First-principles data

According to DFT-r2SCAN, Ga2AlPS3 in No. 8 has an avg. 1NN shell distance (S site) of 2.293 Å. At the DFT (LDA) level, KMgBiCl6 in P312 (at 3 GPa) shows a calculated min. direct gap of 3.777 eV. According to r2SCAN+D3(BJ), TiCl2 in No. 42 (+1% biaxial strain in the (010) plane) has a directionally averaged hole effective mass (harmonic mean) of 1.291 m_e, a strain energy E_s of 2.111 meV per atom and a direction-averaged in-plane stress σ_ip (positive for tension) of 1.729 GPa. At the DFT (LDA) level, Zn6SSeTe4 in No. 8 (remark: doubtful: it includes the strain energy of another functional's geometry) shows a heat of formation of -0.36 eV atom⁻¹. According to PET-OMat-S (machine-learned potential), Ti5WRu4 in No. 123 has an elastic constant C44 of 82.45 GPa, a polycrystalline Poisson's ratio ν (Hill average) of 0.300, a longitudinal wave speed c_L in a polycrystal of 5.975 km/s, a speed of sound (shear waves, polycrystal) of 3.194 km/s and a Debye characteristic temperature from elastic data of 431.6 K. At the DFT-r2SCAN level, GeSc2S2Te2 in Pmm2 (at 0.5 GPa) shows a V/N of 25.1 Å^3/atom. According to DFT-r2SCAN, AlAg in No. 51 (remark: doubtful) has an average electron speed at the Fermi level of 9.417 10⁵ m/s. At the RPA@r2SCAN level, CO2 in No. 136 (at 6 GPa) shows a ΔH relative to Cmce of -0.690 meV per atom.